DFT results

gas-phase dissociation SiHMe(OEt) → SiH(OEt) + CH3; PBE0-D3(BJ)//ωB97X-D3(BJ) (remark: not checked against measurements); BDE at 0 K: 2.38 eV
gas-phase Se(CF₃)Cl fragmentation yielding SeCl and CF₃; CCSD(T)//ωB97X-D3(BJ) (remark: not checked against measurements); BDE at 0 K: 2.53 eV